Computed values

- freestanding (0001)-oriented film of wurtzite ZnO (P63mc, 7 cation layers thick), 2×2 cell (36 Å²), OH⁻ on the +P face and H⁺ on the −P face, 2 each, 1 Mg-for-Zn substitution(s) in the outermost cation layer at the −P surface: LDA on r2SCAN+rVV10 geometries (remark: the same calculation in r2SCAN+rVV10 missed its lab check) segregation energy from the film center, negative if favorable 0.016 eV per Mg